Calculated properties

compound & case & method & remark & result \\
\hline
interstitial Mo in amorphous MgAl$_{2}$O$_{4}$ & charge +3, mean over cells & DD-PBE0 on r2SCAN geometries & not checked against measurements; a learned potential made the glass & activation barrier for moving 10 Å from the ground-state site 3.22 eV \\
substitutional Cl at the O site in a-InGaZnO with In:Ga:Zn = 1:2:1 & - & HSE06 (relaxed in HSE06) & a learned potential made the glass; not checked against measurements; the sites that gave a value needn't be typical & standard deviation over sites of the Fermi level, counted upwards from the conduction band minimum, at which the ion takes two electrons and parts into a neutral O vacancy and a distant ion (charge +1) 0.39 eV \\